Relaxed structures from a DFT study of Ag on Mg's site in Mg3CdTe4 (P-43m)

They can include metastable forms and reference structures, such as a clean host or a free molecule. Learned potentials proposed many of the starting structures, and made any amorphous part.

A periodic cell (1 Ag, 6 Cd, 17 Mg and 24 Te atoms, charge -1), relaxed in r2SCAN+rVV10:
48
Lattice="6.4584 -6.4584 6.4584 6.4584 -6.4584 -6.4584 6.4584 12.9167 0" pbc="T T T"
Te 8.101 -4.829 -4.83
Te 11.273 -1.632 -4.833
Te 8.092 1.623 -4.838
Te 11.285 4.827 -4.839
Mg 9.671 -6.444 -3.257
Ag 6.465 -3.225 -3.231
Mg 12.9 -3.224 -3.232
Mg 9.67 -0.013 -3.207
Mg 6.459 3.203 -3.229
Mg 12.917 3.242 -3.233
Mg 9.717 6.467 -3.206
Te 8.093 -8.093 -1.638
Te 11.272 -4.813 -1.641
Te 8.11 -1.63 -1.631
Te 14.553 -1.638 -1.639
Te 4.826 1.62 -1.635
Te 11.289 1.639 -1.634
Te 8.096 4.808 -1.641
Te 11.279 8.088 -1.634
Te 8.106 11.263 -1.643
Mg 9.71 -9.66 0.008
Cd 12.867 -6.481 0.009
Cd 6.434 -6.436 -0.031
Mg 3.256 -3.256 -0.013
Mg 9.665 -3.211 -0.01
Mg 16.147 -3.234 0.003
Cd 0.056 0.012 0.007
Cd 6.488 -0.034 -0.026
Cd 12.922 0.002 0.006
Mg 3.211 3.194 0.004
Mg 9.69 3.226 0.01
Cd 6.467 6.445 0
Te 11.276 -8.093 1.633
Te 8.086 -4.827 1.633
Te 4.827 -1.636 1.634
Te 11.293 -1.639 1.641
Te 8.085 1.641 1.64
Te 14.567 1.625 1.631
Te 11.292 4.815 1.641
Te 8.091 8.087 1.64
Mg 9.7 -6.477 3.199
Mg 6.459 -3.23 3.226
Mg 9.68 -0.007 3.224
Mg 12.931 3.218 3.226
Mg 9.7 6.459 3.23
Te 4.831 -4.832 4.83
Te 8.092 -1.63 4.826
Te 11.285 1.626 4.822

A periodic cell (1 Ag, 6 Cd, 17 Mg and 24 Te atoms, charge +1), relaxed in r2SCAN+rVV10:
48
Lattice="6.4584 -6.4584 6.4584 6.4584 -6.4584 -6.4584 6.4584 12.9167 0" pbc="T T T"
Cd 12.877 6.483 -6.346
Te 11.355 -1.63 -4.792
Te 8.095 1.676 -4.803
Te 11.282 4.776 -4.798
Te 8.155 -4.905 -4.643
Ag 6.457 -3.233 -3.274
Mg 9.797 0.092 -3.291
Mg 9.582 6.363 -3.291
Mg 9.827 -6.589 -3.185
Mg 12.989 3.221 -3.237
Te 8.139 -1.593 -1.815
Te 11.235 8.044 -1.808
Te 14.578 -1.626 -1.661
Te 11.299 -11.252 -1.563
Te 8.165 -8.132 -1.587
Te 11.354 -4.897 -1.607
Te 4.761 1.674 -1.582
Te 11.336 1.666 -1.63
Te 8.042 4.784 -1.637
Cd 6.455 -6.445 -0.114
Mg 9.676 -3.266 -0.112
Mg 3.244 -3.202 -0.104
Cd 6.474 -0.02 -0.115
Mg 16.151 -3.235 -0.029
Cd 12.911 -0.037 -0.017
Mg 9.688 3.226 -0.022
Cd 6.474 6.481 -0.012
Cd 12.962 -6.501 0.115
Mg 16.163 3.191 0.129
Mg 3.22 3.259 0.135
Te 4.891 -1.682 1.549
Te 8.034 -4.781 1.55
Te 11.219 -1.665 1.572
Te 8.117 1.567 1.583
Te 11.263 4.888 1.577
Te 8.156 8.116 1.578
Te 14.482 1.624 1.66
Te 11.218 -8.017 1.819
Mg 12.845 -3.228 3.215
Mg 9.674 -0.054 3.244
Mg 6.518 3.179 3.226
Mg 12.86 3.274 3.218
Mg 9.71 6.507 3.241
Mg 9.552 -6.332 3.289
Mg 6.461 -3.231 3.256
Te 11.269 1.618 4.8
Te 8.085 -1.673 4.897
Te 14.482 4.882 4.851

A periodic cell (1 Ag, 6 Cd, 17 Mg and 24 Te atoms, charge +1, atomic moments summing to 1.2 μB), relaxed in r2SCAN+rVV10:
48
Lattice="6.4584 -6.4584 6.4584 6.4584 -6.4584 -6.4584 6.4584 12.9167 0" pbc="T T T"
Cd 6.424 -6.414 -6.399
Te 8.173 -4.824 -4.765
Te 8.101 1.631 -4.806
Te 11.283 4.83 -4.799
Ag 6.459 -3.242 -3.318
Mg 9.731 -0.011 -3.279
Mg 9.647 6.466 -3.271
Mg 9.756 -6.51 -3.201
Mg 12.917 3.209 -3.233
Te 4.789 -4.757 -1.685
Te 8.122 -1.7 -1.693
Te 11.278 -11.263 -1.604
Te 11.331 -4.879 -1.602
Te 14.568 -1.649 -1.642
Te 4.833 1.633 -1.638
Te 11.278 1.613 -1.639
Te 8.102 4.83 -1.644
Te 14.55 4.82 -1.637
Cd 6.464 -6.423 -0.062
Cd 6.454 -0.044 -0.059
Mg 9.724 -3.282 -0.004
Mg 3.19 -3.182 0.002
Mg 16.154 -3.232 0.004
Cd 12.916 -0.023 -0.015
Mg 3.282 3.245 0.015
Mg 9.688 3.223 -0.018
Mg 16.104 3.205 0.02
Cd 6.472 6.467 -0.014
Cd 12.962 -6.511 0.059
Te 8.067 -4.813 1.611
Te 4.855 -1.654 1.615
Te 11.269 -1.646 1.621
Te 8.107 1.582 1.591
Te 14.495 1.645 1.641
Te 4.883 4.808 1.642
Te 11.27 4.871 1.587
Te 8.105 8.097 1.625
Te 11.21 -8.092 1.699
Mg 6.462 -3.234 3.246
Mg 12.918 -3.218 3.221
Mg 9.691 -0.02 3.236
Mg 6.497 3.183 3.23
Mg 12.877 3.268 3.228
Mg 9.691 6.473 3.237
Mg 9.624 -6.411 3.263
Te 11.277 1.635 4.819
Te 8.045 -8.046 4.853
Te 8.106 -1.662 4.851

A periodic cell (1 Ag, 6 Cd, 17 Mg and 24 Te atoms, charge +3), relaxed in r2SCAN+rVV10:
48
Lattice="6.4584 -6.4584 6.4584 6.4584 -6.4584 -6.4584 6.4584 12.9167 0" pbc="T T T"
Cd 12.847 6.501 -6.364
Te 8.094 1.648 -4.781
Te 11.285 4.812 -4.771
Te 8.187 -4.89 -4.659
Ag 6.46 -3.241 -3.382
Mg 9.797 0.034 -3.318
Mg 9.578 6.423 -3.309
Mg 9.834 -6.601 -3.177
Mg 12.962 3.211 -3.228
Te 4.8 -4.778 -1.78
Te 8.112 -1.681 -1.791
Te 11.282 -11.243 -1.561
Te 8.123 -8.106 -1.607
Te 11.351 -4.927 -1.587
Te 14.575 -1.646 -1.641
Te 11.303 1.626 -1.634
Te 4.804 1.653 -1.6
Te 8.069 4.817 -1.64
Cd 6.45 -6.427 -0.119
Mg 9.709 -3.304 -0.074
Mg 3.202 -3.164 -0.066
Cd 6.476 -0.039 -0.122
Mg 16.155 -3.235 -0.002
Cd 12.922 -0.031 -0.018
Mg 9.686 3.224 -0.036
Cd 6.468 6.474 -0.011
Cd 12.991 -6.521 0.102
Mg 16.114 3.203 0.078
Mg 3.274 3.255 0.076
Te 8.026 -4.792 1.567
Te 4.899 -1.674 1.562
Te 11.235 -1.666 1.58
Te 8.122 1.554 1.581
Te 11.257 4.901 1.573
Te 8.136 8.116 1.595
Te 14.46 1.658 1.658
Te 4.922 4.789 1.669
Te 11.192 -8.031 1.81
Mg 6.461 -3.232 3.249
Mg 12.868 -3.217 3.217
Mg 9.7 -0.042 3.241
Mg 6.522 3.139 3.249
Mg 12.854 3.31 3.235
Mg 9.686 6.496 3.241
Mg 9.552 -6.319 3.298
Te 11.278 1.633 4.821
Te 8.023 -8.004 4.866
Te 8.1 -1.678 4.896

A periodic cell (1 Ag, 6 Cd, 17 Mg and 24 Te atoms, charge +3, atomic moments summing to 1.2 μB), relaxed in r2SCAN+rVV10 with forces of up to 0.14 eV/Å left:
48
Lattice="6.4584 -6.4584 6.4584 6.4584 -6.4584 -6.4584 6.4584 12.9167 0" pbc="T T T"
Te 8.079 1.635 -4.75
Te 11.284 4.796 -4.737
Te 8.275 -4.259 -4.314
Mg 9.81 -0.011 -3.405
Mg 9.662 6.494 -3.257
Ag 5.781 -3.194 -3.201
Mg 12.904 3.146 -3.191
Mg 9.695 -6.47 -3.032
Te 8.307 -2.29 -2.282
Te 11.271 -11.198 -1.656
Te 11.474 -4.833 -1.687
Te 8.111 4.815 -1.688
Te 1.65 -1.636 -1.638
Te 14.654 -1.617 -1.563
Te 11.252 1.536 -1.639
Te 4.728 1.692 -1.638
Te 14.464 4.828 -1.614
Te 11.182 8.025 -1.461
Mg 9.73 3.256 -0.081
Cd 6.556 6.515 -0.084
Cd 13.044 -6.445 0.002
Mg 9.79 -3.427 -0.02
Cd 12.925 -0.045 -0.01
Mg 16.067 3.215 -0.006
Mg 3.314 3.44 -0.004
Mg 16.165 -3.278 0.056
Cd 12.88 6.366 0.112
Mg 9.618 9.722 0.082
Cd 6.068 0.413 0.39
Te 11.184 -7.939 1.492
Te 8.037 -4.798 1.593
Te 11.234 -1.678 1.555
Te 8.218 1.614 1.582
Te 14.521 1.621 1.621
Te 5.056 4.828 1.61
Te 4.741 -1.599 1.709
Te 11.238 4.771 1.687
Te 8.086 8.084 1.659
Mg 9.607 -6.413 3.219
Mg 6.486 -3.179 3.227
Mg 12.872 -3.184 3.22
Mg 9.761 -0.024 3.219
Mg 12.916 3.19 3.233
Mg 6.687 3.259 3.228
Mg 9.691 6.478 3.226
Te 8.12 -1.603 4.798
Te 11.283 1.627 4.838
Cd 12.518 6.125 6.124

A periodic cell (1 Ag, 6 Cd, 17 Mg and 24 Te atoms, atomic moments summing to 0.6 μB), relaxed in r2SCAN+rVV10:
48
Lattice="6.4584 -6.4584 6.4584 6.4584 -6.4584 -6.4584 6.4584 12.9167 0" pbc="T T T"
Cd 6.463 -6.438 -6.393
Te 11.318 -1.622 -4.806
Te 8.093 1.656 -4.821
Te 11.286 4.798 -4.818
Te 8.137 -4.873 -4.731
Ag 6.461 -3.236 -3.252
Mg 9.764 -6.528 -3.225
Mg 9.742 0.058 -3.249
Mg 12.962 3.234 -3.234
Mg 9.64 6.398 -3.247
Te 8.124 -1.601 -1.738
Te 11.252 8.057 -1.732
Te 11.296 -11.266 -1.593
Te 8.142 -8.116 -1.611
Te 11.317 -4.861 -1.625
Te 14.57 -1.629 -1.65
Te 4.782 1.653 -1.606
Te 11.32 1.661 -1.626
Te 8.064 4.787 -1.632
Cd 6.447 -6.447 -0.078
Mg 3.25 -3.228 -0.074
Mg 9.665 -3.238 -0.077
Cd 6.476 -0.022 -0.078
Mg 16.151 -3.234 -0.015
Cd 12.913 -0.022 -0.005
Mg 9.689 3.224 0.005
Cd 6.475 6.467 -0.005
Mg 9.708 -9.699 0.081
Cd 12.918 -6.489 0.067
Mg 3.217 3.236 0.082
Te 8.057 -4.798 1.582
Te 4.864 -1.667 1.578
Te 11.247 -1.657 1.602
Te 8.097 1.597 1.613
Te 14.523 1.617 1.65
Te 11.279 4.855 1.612
Te 8.13 8.108 1.605
Te 11.242 -8.047 1.738
Mg 9.614 -6.393 3.246
Mg 6.46 -3.231 3.237
Mg 12.873 -3.242 3.223
Mg 9.674 -0.036 3.236
Mg 6.484 3.206 3.228
Mg 12.893 3.244 3.222
Mg 9.707 6.489 3.236
Te 11.276 1.618 4.81
Te 14.516 4.848 4.832
Te 8.085 -1.656 4.865

A periodic cell (1 Ag, 6 Cd, 17 Mg and 24 Te atoms, charge +2, atomic moments summing to 0.6 μB), relaxed in r2SCAN+rVV10:
48
Lattice="6.4584 -6.4584 6.4584 6.4584 -6.4584 -6.4584 6.4584 12.9167 0" pbc="T T T"
Cd 12.876 6.481 -6.36
Te 8.099 1.673 -4.789
Te 11.298 4.782 -4.789
Te 8.178 -4.902 -4.647
Ag 6.473 -3.228 -3.339
Mg 9.803 0.075 -3.304
Mg 9.603 6.387 -3.303
Mg 9.838 -6.598 -3.174
Mg 12.994 3.209 -3.233
Te 8.126 -1.627 -1.789
Te 11.277 8.09 -1.791
Te 14.581 -1.63 -1.655
Te 11.302 -11.252 -1.556
Te 8.16 -8.13 -1.589
Te 11.354 -4.9 -1.602
Te 11.33 1.648 -1.626
Te 4.777 1.669 -1.585
Te 8.07 4.801 -1.642
Cd 6.472 -6.45 -0.105
Mg 9.699 -3.281 -0.087
Mg 3.234 -3.19 -0.09
Cd 6.466 -0.02 -0.104
Mg 16.156 -3.233 -0.024
Cd 12.929 -0.031 -0.009
Mg 9.692 3.225 -0.025
Cd 6.478 6.478 -0.019
Cd 12.983 -6.493 0.102
Mg 16.16 3.193 0.117
Mg 3.241 3.265 0.111
Te 8.036 -4.782 1.559
Te 4.894 -1.681 1.557
Te 11.232 -1.66 1.577
Te 8.121 1.565 1.585
Te 11.266 4.891 1.577
Te 8.156 8.11 1.58
Te 14.489 1.638 1.667
Te 4.908 4.818 1.664
Te 11.216 -8.01 1.822
Mg 12.854 -3.219 3.222
Mg 9.681 -0.054 3.243
Mg 6.521 3.172 3.232
Mg 12.858 3.279 3.225
Mg 9.709 6.505 3.243
Mg 9.549 -6.324 3.299
Mg 6.462 -3.233 3.255
Te 11.272 1.619 4.805
Te 8.088 -1.675 4.897
Te 14.489 4.883 4.852

A periodic cell (1 Ag, 6 Cd, 17 Mg and 24 Te atoms, charge +2, atomic moments summing to 1.8 μB), relaxed in r2SCAN+rVV10:
48
Lattice="6.4584 -6.4584 6.4584 6.4584 -6.4584 -6.4584 6.4584 12.9167 0" pbc="T T T"
Te 8.089 -4.809 -4.789
Te 11.332 -1.652 -4.806
Te 8.089 1.639 -4.806
Te 11.29 4.817 -4.802
Mg 9.736 0.017 -3.284
Mg 9.64 6.436 -3.276
Mg 9.717 -6.488 -3.191
Ag 6.454 -3.229 -3.222
Mg 12.932 3.207 -3.236
Te 4.816 -4.813 -1.672
Te 8.104 -1.653 -1.676
Te 11.28 -11.273 -1.632
Te 11.313 -4.861 -1.618
Te 14.572 -1.648 -1.635
Te 4.82 1.639 -1.621
Te 11.293 1.618 -1.636
Te 8.09 4.822 -1.637
Te 14.558 4.812 -1.627
Cd 6.485 -6.467 -0.013
Cd 12.988 -6.472 0.011
Mg 9.72 -3.274 0.002
Mg 3.203 -3.188 -0.001
Mg 16.153 -3.236 0.005
Cd 6.436 -0.005 -0.01
Cd 12.927 -0.02 -0.024
Cd 19.313 0.004 0.013
Mg 9.692 3.222 -0.028
Mg 16.123 3.177 0.012
Mg 3.255 3.274 0.01
Cd 6.464 6.464 -0.021
Te 8.09 -4.828 1.618
Te 4.828 -1.635 1.622
Te 11.278 -1.635 1.615
Te 8.12 1.598 1.599
Te 11.259 4.853 1.596
Te 8.104 8.089 1.611
Te 11.282 -8.104 1.661
Te 14.503 1.646 1.655
Mg 6.461 -3.232 3.228
Mg 12.904 -3.218 3.225
Mg 9.705 -0.008 3.228
Mg 6.503 3.188 3.229
Mg 12.87 3.263 3.231
Mg 9.68 6.463 3.225
Mg 9.662 -6.432 3.267
Te 8.066 -8.062 4.838
Te 8.103 -1.649 4.822
Te 11.278 1.634 4.828

A periodic cell (1 Ag, 12 Cd, 35 Mg and 48 Te atoms, charge -1), relaxed in r2SCAN+rVV10:
96
Lattice="6.4584 12.9167 6.4584 6.4584 6.4584 -12.9167 -6.4584 12.9167 -6.4584" pbc="T T T"
Mg 3.231 12.919 -16.138
Mg 0.001 16.163 -16.144
Te 4.812 21.009 -14.555
Te 1.633 17.746 -14.543
Mg 3.253 9.71 -12.899
Cd 0.011 12.924 -12.919
Cd 6.419 12.892 -12.89
Mg 3.225 16.145 -12.922
Cd -0.039 19.405 -12.947
Cd 6.448 19.381 -12.923
Mg 3.205 22.627 -12.934
Cd 6.45 25.844 -12.914
Te 4.817 11.276 -11.281
Te 1.636 14.558 -11.277
Te -1.631 17.738 -11.274
Te 4.827 17.734 -11.28
Te 1.638 21.002 -11.286
Te 4.828 24.195 -11.28
Mg 3.252 6.469 -9.661
Mg 0.017 9.69 -9.686
Ag 6.457 9.687 -9.688
Mg -3.224 12.914 -9.682
Mg 3.253 12.896 -9.714
Mg 9.666 12.896 -9.662
Mg -0.001 16.145 -9.689
Mg 6.458 16.126 -9.688
Mg 3.225 19.373 -9.695
Mg 9.692 19.37 -9.679
Mg 6.458 22.605 -9.687
Mg 3.232 25.837 -9.695
Te 4.812 8.096 -8.1
Te 1.645 11.285 -8.09
Te 8.101 11.276 -8.097
Te 4.821 14.545 -8.089
Te -1.63 14.553 -8.098
Te 1.635 17.741 -8.091
Te 8.088 17.732 -8.092
Te 4.822 21.006 -8.094
Te 11.279 21.004 -8.092
Te 1.634 24.198 -8.099
Te 8.09 24.195 -8.098
Te 4.823 27.473 -8.095
Mg 3.233 3.237 -6.454
Cd 0.008 6.464 -6.452
Mg -3.227 9.694 -6.457
Mg 3.251 9.66 -6.477
Cd 0 12.912 -6.465
Cd 6.498 12.891 -6.487
Mg 3.231 16.137 -6.463
Cd -0.01 19.37 -6.456
Cd 6.469 19.381 -6.45
Mg 3.233 22.608 -6.461
Cd -6.421 12.947 -6.429
Mg -3.254 16.119 -6.443
Mg 9.693 16.145 -6.45
Te 1.636 8.097 -4.813
Te -1.628 11.279 -4.823
Te 4.825 11.287 -4.834
Te -4.814 14.555 -4.818
Te 1.632 14.553 -4.82
Te 8.091 14.561 -4.814
Te -1.644 17.74 -4.827
Te 4.819 17.741 -4.825
Te 11.284 17.745 -4.829
Te 1.639 21.008 -4.828
Te 8.104 21.008 -4.82
Te 4.83 24.199 -4.827
Mg 6.459 9.687 -3.25
Mg -3.254 12.928 -3.255
Mg 0 3.23 -3.212
Mg 3.225 6.449 -3.228
Mg -0.001 9.688 -3.229
Mg 3.231 12.907 -3.238
Mg -0.016 16.145 -3.231
Mg 6.456 16.147 -3.226
Mg 3.229 19.374 -3.225
Mg 0.007 22.605 -3.23
Te 1.633 4.828 -1.628
Te -1.635 8.104 -1.642
Te 4.825 8.098 -1.642
Te 1.637 11.283 -1.631
Te 4.816 14.549 -1.635
Te 1.629 17.74 -1.633
Te 8.085 17.736 -1.632
Te -1.633 21.02 -1.643
Te 4.826 21.013 -1.637
Te 1.637 24.193 -1.642
Mg 3.225 9.678 0.003
Cd 6.463 12.921 0
Mg 3.227 16.148 0.004
Te 1.638 8.087 1.632
Te 4.827 11.28 1.629
Te 1.637 14.547 1.638
Te 8.095 14.553 1.639
Te 4.824 17.74 1.637
Te 1.638 21.013 1.64

A periodic cell (1 Ag, 12 Cd, 35 Mg and 48 Te atoms, charge +1, atomic moments summing to 1.3 μB), relaxed in r2SCAN+rVV10:
96
Lattice="6.4584 12.9167 6.4584 6.4584 6.4584 -12.9167 -6.4584 12.9167 -6.4584" pbc="T T T"
Te 1.681 21.007 -17.687
Mg 3.268 19.346 -16.1
Te 4.82 27.45 -14.552
Te 4.815 14.532 -14.53
Te 1.613 17.738 -14.546
Cd 6.468 6.487 -12.878
Cd 6.442 12.893 -12.881
Mg 3.219 16.151 -12.909
Cd -0.016 19.409 -12.95
Mg 3.26 22.562 -12.918
Te 8.092 14.533 -11.273
Te 1.604 14.563 -11.289
Te 4.831 17.734 -11.284
Te -1.662 17.764 -11.307
Te 1.625 21.003 -11.298
Te 4.825 24.19 -11.294
Te 8.09 27.461 -11.275
Te 4.778 11.264 -11.248
Ag 6.456 9.693 -9.752
Mg 3.184 12.939 -9.678
Mg 6.467 16.148 -9.689
Mg -0.015 16.172 -9.699
Mg 3.23 19.373 -9.701
Mg 0.006 22.599 -9.694
Mg 6.457 22.596 -9.692
Mg 3.224 25.813 -9.701
Mg 9.682 25.823 -9.687
Mg 6.453 29.053 -9.688
Te 4.818 8.13 -8.124
Te 8.116 11.217 -8.119
Te 1.602 11.288 -8.095
Te 4.827 14.544 -8.105
Te -1.644 14.553 -8.097
Te 1.641 17.738 -8.101
Te 8.098 17.741 -8.091
Te 4.817 21.006 -8.105
Te 11.295 21.017 -8.063
Te 1.63 24.193 -8.1
Te 8.08 24.199 -8.099
Te 4.808 27.461 -8.112
Mg 3.208 9.719 -6.461
Cd 6.449 12.874 -6.515
Mg 3.234 16.147 -6.461
Mg 9.691 16.144 -6.468
Mg -3.213 16.161 -6.451
Cd 0.024 19.391 -6.47
Cd 6.448 19.371 -6.476
Mg 3.229 22.603 -6.471
Mg 9.66 22.603 -6.462
Cd 6.443 25.832 -6.47
Cd -0.012 12.928 -6.444
Te 8.096 14.511 -4.867
Te 1.639 8.074 -4.837
Te -1.629 11.261 -4.821
Te 4.838 11.275 -4.837
Te 1.65 14.542 -4.829
Te -1.594 17.732 -4.834
Te 4.828 17.74 -4.828
Te 11.288 17.741 -4.822
Te 1.644 21.019 -4.817
Te 8.068 21.01 -4.832
Te 4.815 24.197 -4.832
Mg 6.461 16.125 -3.258
Mg -3.205 19.354 -3.262
Mg 9.673 19.382 -3.262
Mg 3.219 6.457 -3.209
Mg 0.009 9.67 -3.214
Mg 3.242 12.911 -3.231
Mg 0.027 16.137 -3.224
Mg 3.228 19.367 -3.231
Mg 0.002 22.607 -3.221
Mg 6.436 22.602 -3.237
Mg 3.227 25.834 -3.241
Te 1.615 4.812 -1.608
Te 4.827 8.093 -1.636
Te 1.652 11.269 -1.635
Te -1.592 14.533 -1.625
Te 4.834 14.55 -1.638
Te 1.644 17.735 -1.63
Te 8.094 17.738 -1.65
Te 4.816 21.004 -1.639
Te 1.639 24.215 -1.611
Mg 3.238 9.679 0.008
Cd 0.034 12.902 0.021
Cd 6.463 12.911 -0.006
Mg 3.236 16.139 0.001
Mg 9.679 16.133 -0.014
Cd 0.007 19.364 -0.001
Cd 6.444 19.364 -0.007
Mg 3.226 22.588 0.007
Te 4.831 11.281 1.641
Te 8.088 14.552 1.634
Te 4.825 17.733 1.639
Te 1.655 14.549 1.651
Mg 3.246 12.918 3.245
Mg 6.455 16.14 3.232

A periodic cell (1 Ag, 12 Cd, 35 Mg and 48 Te atoms, atomic moments summing to 0.6 μB), relaxed in r2SCAN+rVV10:
96
Lattice="6.4584 12.9167 6.4584 6.4584 6.4584 -12.9167 -6.4584 12.9167 -6.4584" pbc="T T T"
Cd 0.014 19.397 -19.325
Te 1.657 20.972 -17.654
Mg 3.229 12.911 -16.135
Mg 3.261 19.334 -16.098
Te 4.827 14.54 -14.536
Te 1.629 17.717 -14.533
Cd -0.027 19.397 -12.962
Mg 3.21 22.627 -12.965
Mg 3.242 9.715 -12.866
Cd -0.003 12.921 -12.915
Cd 6.439 12.902 -12.86
Mg 3.229 16.137 -12.898
Te 1.604 14.569 -11.267
Te 4.826 17.745 -11.282
Te -1.654 17.76 -11.293
Te 1.62 21.022 -11.326
Te 4.815 24.194 -11.297
Te 8.096 27.463 -11.273
Te 4.802 11.309 -11.215
Ag 6.455 9.69 -9.702
Mg -3.228 12.922 -9.685
Mg 3.2 12.95 -9.664
Mg -0.026 16.168 -9.682
Mg 6.461 16.153 -9.687
Mg 3.215 19.394 -9.717
Mg 9.706 19.393 -9.662
Mg 6.459 22.615 -9.69
Mg 3.228 25.828 -9.699
Mg 6.455 29.057 -9.686
Te 4.809 8.054 -8.179
Te 8.117 11.3 -8.17
Te 1.621 11.284 -8.087
Te -1.656 14.561 -8.071
Te 4.819 14.572 -8.087
Te 8.096 17.748 -8.095
Te 1.638 17.752 -8.106
Te 4.811 21.016 -8.112
Te 1.627 24.199 -8.107
Te 8.096 24.197 -8.079
Te 4.814 27.465 -8.098
Te 11.292 21.029 -8.047
Mg 3.254 9.667 -6.51
Cd 6.479 12.894 -6.518
Mg 9.687 16.137 -6.475
Mg 3.226 16.162 -6.456
Cd 0.007 19.387 -6.468
Cd 6.45 19.386 -6.475
Mg 3.227 22.611 -6.469
Mg -3.228 9.682 -6.447
Cd -0.007 12.917 -6.445
Mg -3.253 16.14 -6.401
Te 4.837 11.272 -4.87
Te 1.658 8.082 -4.838
Te -1.622 11.26 -4.811
Te 8.091 14.535 -4.846
Te 1.639 14.555 -4.825
Te -1.615 17.75 -4.83
Te 11.278 17.719 -4.834
Te 4.825 17.754 -4.828
Te 1.639 21.021 -4.823
Te 8.075 21.011 -4.831
Te 4.818 24.201 -4.824
Mg 6.456 9.687 -3.253
Mg 3.242 12.901 -3.256
Mg 9.652 19.341 -3.265
Mg -3.202 19.406 -3.253
Mg 0.001 3.229 -3.208
Mg 3.216 6.447 -3.204
Mg 0.02 9.666 -3.221
Mg 0.003 16.147 -3.227
Mg 6.446 16.128 -3.25
Mg 3.227 19.377 -3.229
Mg 0.014 22.626 -3.226
Mg 6.453 22.605 -3.231
Te 1.619 4.815 -1.591
Te 4.824 8.102 -1.642
Te 1.641 11.288 -1.642
Te 4.817 14.542 -1.645
Te -1.619 14.551 -1.627
Te 1.639 17.74 -1.633
Te 8.073 17.72 -1.645
Te -1.614 21.024 -1.645
Te 4.821 21.01 -1.634
Te 1.644 24.217 -1.613
Mg 3.237 9.702 -0.003
Cd 0.016 12.923 0.011
Cd 6.462 12.921 -0.005
Mg 3.235 16.144 0.001
Mg 9.681 16.144 -0.005
Cd 0 19.377 -0.002
Cd 6.457 19.368 -0.001
Te 1.642 8.114 1.629
Te 4.827 11.297 1.641
Te 8.091 14.557 1.641
Te 4.828 17.736 1.645
Te 1.651 14.557 1.651

A periodic cell (6 Cd, 18 Mg and 24 Te atoms), relaxed in HSE06:
48
Lattice="6.4584 -6.4584 6.4584 6.4584 -6.4584 -6.4584 6.4584 12.9167 0" pbc="T T T"
Te 8.094 -4.823 -4.825
Te 11.284 -1.635 -4.823
Te 8.091 1.636 -4.823
Te 11.281 4.824 -4.825
Mg 9.686 -6.457 -3.228
Mg 6.46 -3.227 -3.231
Mg 9.687 0 -3.231
Mg 6.458 3.229 -3.228
Mg 12.914 3.228 -3.231
Mg 9.689 6.458 -3.228
Te 4.824 -4.82 -1.635
Te 11.281 -4.821 -1.633
Te 8.095 -1.634 -1.636
Te 14.553 -1.638 -1.635
Te 4.822 1.637 -1.633
Te 11.28 1.633 -1.634
Te 8.095 4.821 -1.635
Te 14.551 4.819 -1.637
Te 8.093 11.278 -1.637
Mg 9.687 -9.688 0.001
Cd 6.459 -6.459 -0.003
Cd 12.916 -6.46 -0.001
Mg 3.229 -3.229 0.001
Mg 9.688 -3.227 0.001
Mg 16.146 -3.231 0.001
Cd 6.458 -0.001 -0.001
Cd 12.919 -0.001 -0.001
Mg 3.229 3.231 0.001
Mg 9.687 3.228 0.001
Cd 6.46 6.458 0
Te 11.279 -8.092 1.637
Te 8.094 -4.823 1.633
Te 4.821 -1.633 1.637
Te 11.284 -1.635 1.636
Te 8.091 1.636 1.636
Te 14.553 1.634 1.637
Te 11.281 4.824 1.633
Te 8.095 8.093 1.637
Mg 9.686 -6.457 3.231
Mg 6.46 -3.227 3.228
Mg 9.687 0.001 3.227
Mg 6.458 3.229 3.23
Mg 12.914 3.228 3.228
Mg 9.689 6.458 3.231
Te 4.824 -4.82 4.823
Te 8.095 -1.634 4.823
Te 11.28 1.633 4.824
Cd 6.459 -6.459 6.455

A periodic cell (1 Ag, 6 Cd, 17 Mg and 24 Te atoms, charge +1, net moment 2 μB), relaxed in HSE06:
48
Lattice="6.4584 -6.4584 6.4584 6.4584 -6.4584 -6.4584 6.4584 12.9167 0" pbc="T T T"
Cd 6.416 -6.412 -6.397
Te 8.189 -4.817 -4.766
Te 8.103 1.629 -4.806
Te 11.279 4.828 -4.8
Ag 6.46 -3.244 -3.321
Mg 9.742 -0.008 -3.285
Mg 9.639 6.464 -3.278
Mg 9.759 -6.51 -3.197
Mg 12.914 3.21 -3.231
Te 4.773 -4.755 -1.682
Te 8.14 -1.701 -1.69
Te 11.275 -11.263 -1.607
Te 11.335 -4.886 -1.598
Te 14.565 -1.647 -1.643
Te 4.835 1.63 -1.642
Te 11.279 1.613 -1.637
Te 8.1 4.832 -1.641
Te 14.549 4.824 -1.64
Cd 6.471 -6.427 -0.057
Cd 6.447 -0.041 -0.053
Mg 9.734 -3.291 0.005
Mg 3.181 -3.175 0.011
Mg 16.153 -3.232 0.001
Cd 12.915 -0.025 -0.017
Mg 9.689 3.224 -0.02
Mg 16.096 3.2 0.014
Mg 3.289 3.25 0.01
Cd 6.472 6.47 -0.016
Cd 12.97 -6.513 0.06
Te 8.066 -4.814 1.612
Te 4.854 -1.654 1.616
Te 11.272 -1.645 1.62
Te 8.108 1.579 1.586
Te 14.49 1.644 1.638
Te 4.89 4.806 1.639
Te 11.269 4.874 1.584
Te 8.102 8.097 1.628
Te 11.196 -8.1 1.698
Mg 6.461 -3.234 3.248
Mg 12.921 -3.217 3.22
Mg 9.692 -0.018 3.237
Mg 6.499 3.179 3.23
Mg 12.877 3.271 3.225
Mg 9.689 6.472 3.236
Mg 9.62 -6.411 3.268
Te 8.106 -1.662 4.849
Te 11.279 1.638 4.818
Te 8.041 -8.042 4.857
